Simulation summary

Crystal & Space group & Case & Functional & Remark & Result \\
\hline
HfMoAs & P31m & neutral O interstitial, 27-atom cell & BEEF-vdW & - & density of states within about 0.4 eV of the Fermi level 0.417 states/eV per atom \\
fluorite-type CoSi2 & Fm-3m & Ga substituting for Co, 1 in 8 & OFR2 & - & density of states within about 0.4 eV of the Fermi level 0.237 states/eV per atom \\
L12 VPd$_3$ & - & - & vdW-DF2 & - & density of states within about 0.4 eV of the Fermi level 1.056 states/eV per atom; spin polarisation near the Fermi level 72.43 %; largest spin moment on one atom 1.344 μB \\
Ba$_2$AgZn$_3$In$_4$ & C222, no. 21 & substitutional aluminum impurity at the indium site (Al$_\text{In}$) (site 2 of 3), 1 in 12 & HSE06 & - & density of states within about 0.4 eV of the Fermi level 0.464 states/eV per atom \\
Ti2Pd & Fmmm & - & r2SCAN & - & density of states within about 0.4 eV of the Fermi level 0.692 states/eV per atom \\
BaAuCu & P$\bar{6}$m2, no. 187 & neutral gold vacancy (V$_\text{Au}$), 24-atom cell & HSE06 & doubtful & density of states within about 0.4 eV of the Fermi level 0.368 states/eV per atom \\
Ca$_5$TaN$_4$F$_2$ & Amm2, no. 38 & neutral nitrogen vacancy (V$_\text{N}$) (5-fold site), 36-atom cell & PBEsol & doubtful: a missing or small moment may come from starting with too little spin, or none & density of states within about 0.4 eV of the Fermi level 0.231 states/eV per atom \\
molybdenum mononitride (MoN) & P6$_3$/mmc, no. 194 & substitutional tantalum impurity at the molybdenum site (Ta$_\text{Mo}$) (site 2 of 2), 1 in 16 & PBEsol & - & density of states within about 0.4 eV of the Fermi level 0.382 states/eV per atom \\
rocksalt niobium carbide & Fm$\bar{3}$m, no. 225 & substitutional antimony impurity at the niobium site (Sb$_\text{Nb}$), 1 in 16 & r2SCAN & - & density of states within about 0.4 eV of the Fermi level 0.339 states/eV per atom \\
Ta$_3$Nb$_2$TiC$_6$ & P$\bar{1}$, no. 2 & neutral carbon vacancy (V$_\text{C}$) (next to 2 Nb, 3 Ta and 1 Ti), 24-atom cell & OFR2 & - & density of states within about 0.4 eV of the Fermi level 0.333 states/eV per atom \\
Co2FeIn & Immm & - & r2SCAN & - & density of states within about 0.4 eV of the Fermi level 0.656 states/eV per atom; spin polarisation near the Fermi level -48.29 %; shear modulus (Hill average) 74.68 GPa; Young's modulus (Hill average) 194.5 GPa; largest spin moment on one atom 3.063 μB; Poisson's ratio (Hill average) 0.302 \\
4Hb-tantalum disulfide & P6$_3$/mmc, no. 194 & substitutional nitrogen impurity at the sulfur site (N$_\text{S}$) (site 1 of 2), 1 in 24 & r2SCAN+D3(BJ)-ATM+SOC & - & density of states within about 0.4 eV of the Fermi level 0.508 states/eV per atom \\
SrAgSi & P6$_3$/mmc, no. 194 & - & HSE06 & - & density of states within about 0.4 eV of the Fermi level 0.548 states/eV per atom \\
La5Sn3O & P63/mcm & - & HSE06 & - & density of states within about 0.4 eV of the Fermi level 0.405 states/eV per atom \\
TiW & R3 & Ta substituting for W (12-fold site), 1 in 16 & r2SCAN & - & density of states within about 0.4 eV of the Fermi level 0.960 states/eV per atom \\
Cu3Au-type Pt$_3$Sn & - & substitutional gold impurity at the platinum site (Au$_\text{Pt}$), 8.33% Au & vdW-DF3-opt2 & - & density of states within about 0.4 eV of the Fermi level 0.325 states/eV per atom \\
Pd$_8$InSn$_2$ & Immm, no. 71 & - & r2SCAN+D3(BJ)-ATM & - & density of states within about 0.4 eV of the Fermi level 0.313 states/eV per atom \\
Hf$_2$ZrVS$_8$ & P2/m, no. 10 & substitutional nitrogen impurity at the sulfur site (N$_\text{S}$) (next to 2 Hf and 1 V), 1 in 16 & rVV10 & - & density of states within about 0.4 eV of the Fermi level 0.182 states/eV per atom; spin polarisation near the Fermi level 66.98 %; net spin moment of the cell 1 μB; largest spin moment on one atom 0.895 μB \\
Zr6PdBi2 & P31m & Cd substituting for Bi, 1 in 6 & r2SCAN & - & density of states within about 0.4 eV of the Fermi level 0.795 states/eV per atom \\
Nb$_3$Ru$_5$B$_2$ & P4/mbm, no. 127 & - & BEEF-vdW & - & density of states within about 0.4 eV of the Fermi level 0.329 states/eV per atom \\
ZrTiMoCu & F$\bar{4}$3m, no. 216 & - & PBEsol & - & density of states within about 0.4 eV of the Fermi level 0.771 states/eV per atom \\
La$_2$Ni$_3$RhGe$_4$ & C222, no. 21 & substitutional arsenic impurity at the germanium site (As$_\text{Ge}$) (site 1 of 3), 1 in 12 & optB88-vdW & - & density of states within about 0.4 eV of the Fermi level 0.655 states/eV per atom \\
NbCrTe$_5$ & P2$_1$/m, no. 11 & - & r2SCAN & - & density of states within about 0.4 eV of the Fermi level 0.258 states/eV per atom; spin polarisation near the Fermi level 24.85 %; largest spin moment on one atom 3.162 μB \\
L12 CrPt$_3$ & Pm$\bar{3}$m, no. 221 & substitutional germanium impurity at the platinum site (Ge$_\text{Pt}$), 4.17% Ge & HSEsol & doubtful: the cells may be in different spin or electronic states, so their differences needn't come from the stated change & density of states within about 0.4 eV of the Fermi level 0.533 states/eV per atom; spin polarisation near the Fermi level 31.36 %; net spin moment of the cell 25.75 μB; largest spin moment on one atom 3.441 μB \\